r²SCAN on r²SCAN+rVV10 geometries run on fluorinated (-111) facet of m-HfO₂ (θ_F = 18.3 nm⁻²), surface Hf atom (bonded to 4 F and 4 O; 2.2 Å below the adsorbate-free surface's top heavy atom) beside intact adsorbed SiH2(NHtBu)2, coverage 0.76 per nm² (remark: the surface is metastable, as it has a lower form; a bond of the surface opens) finished: ground-state partial charge on Hf from Bader analysis = 2.73 e